First-principles data

amorphous HfO2 with 6.7 OH per nm², surface Hf atom (bonded to 6 O, and to N of the adsorbate; 3.2 Å below the adsorbate-free surface's top heavy atom) beside intact adsorbed SiH3(NMe2), coverage 0.84 per nm² by r2SCAN ΔSCF on r2SCAN+rVV10 geometries (remark: its lab check passed, but had no case like this; one small patch, and a learned potential made the glass; less sure for a transition metal in a compound) -> Hf 4f7/2 chemical shift referenced to the substrate's own Hf 4f7/2 line 0.24 eV, initial-state contribution to the Hf 4f7/2 core-level shift relative to the substrate peak 0.21 eV, Hf 4f7/2 XPS shift due to final-state effects, measured from the substrate's own peak 0.03 eV
α-cristobalite SiO2(101) slab with single (Q3) silanols at a coverage of 4.9 nm⁻², Hf atom (in a molecule with no bond to the surface; bonded to 2 Cl and 10 C) of intact adsorbed HfCp2Cl2, surface coverage 0.61 nm⁻² by PBEsol ΔSCF on r2SCAN+rVV10 geometries (remark: not checked against measurements; less sure for a transition metal in a compound) -> core-level Hf 4f7/2 binding-energy shift (relative to Hf bonded to 2 Cl and 10 C in gaseous HfCp2Cl2) 0.05 eV